Computed values

CH3CH2CH3* -> CH3CHCH3* + H* on γ-TiAl(110) with Al termination | r²SCAN+rVV10//rev-vdW-DF2 (remark: the same calculation in rev-vdW-DF2 missed its lab check; the slab's lower magnetic state isn't used) | E_TS − E_IS, with the adsorbed reactant as initial state: 1.52 eV | energy of the activated complex relative to the reactant in the gas phase: 1.26 eV
reaction Mo(CH2CHCH2)Cp(CO)2* → Mo(CH2CHCH)Cp(CO)2* + H* on Mo(110) precovered with 1.7 CH2CHCH2 per nm², periodic surface cell of 1.75 square nanometres | RPBE//rev-vdW-DF2 (remark: an adsorbed state may be short-lived) | E_TS − E_IS, with the adsorbed reactant as initial state: 0.48 eV
the reaction Rh(acac)(cod)* → Rh(cyclo[CH2CH2CHCHCH2CHCHCH])(acac)* + H* on Rh(111) precovered with 3.8 NH per nm², 1.57 nm² cell, acac: acetylacetonate, cod: 1,5-cyclooctadiene | r²SCAN+rVV10//rev-vdW-DF2 (remark: the same calculation in rev-vdW-DF2 missed its lab check on clean surfaces' barriers; the slab's lower magnetic state isn't used) | E_TS − E_IS, with the adsorbed reactant as initial state: 0.84 eV | ΔΔE_TS (covered − clean, each vs. gas phase): 0.91 eV
SiF2* decomposition to SiF* + F* on the Si termination of C49-TiSi2(021) in the a < c < b cell setting | r²SCAN+rVV10//rev-vdW-DF2 (remark: the same calculation in rev-vdW-DF2 missed its lab check) | E_TS − E_IS, with the adsorbed reactant as initial state: 0.95 eV | energy of the activated complex relative to the reactant in the gas phase: -1.45 eV
reaction Ta((CH3)3CN)(NH2)* → Ta((CH3)3CN)* + NH2* on N-terminated ε-TaN(10-11) | rev-vdW-DF2 (remark: this method missed its lab check) | E_TS − E_IS, with the adsorbed reactant as initial state: 0.98 eV
surface reaction cyclo[CH2CH2CH2CH2CH2CH2](ads) → cyclo[CH2CH2CH2CH2CH2CH](ads) + H(ads) on tetragonal MoSi2(112) (Si termination) | r²SCAN+rVV10//rev-vdW-DF2 (remark: the same calculation in rev-vdW-DF2 missed its lab check) | E_TS − E_IS, with the adsorbed reactant as initial state: 1.33 eV | energy of the activated complex relative to the reactant in the gas phase: 0.87 eV
CH2CH* dissociation to CH2* + CH* on Mo5Si3(110)-Si | optB88-vdW//rev-vdW-DF2 (remark: the same calculation in rev-vdW-DF2 missed its lab check) | E_TS − E_IS, with the adsorbed reactant as initial state: 1.02 eV
reaction IrF* → Ir* + F* on Ir(211) precovered with 7.3 CO per nm², periodic surface cell of 1.09 square nanometres | optB88-vdW//rev-vdW-DF2 (remark: the same calculation in rev-vdW-DF2 missed its lab check on clean surfaces' barriers; the layer rearranges into a higher form than its reference, and a lower one may exist; the layer has a lower arrangement that the search missed) | E_TS − E_IS, with the adsorbed reactant as initial state: 0.82 eV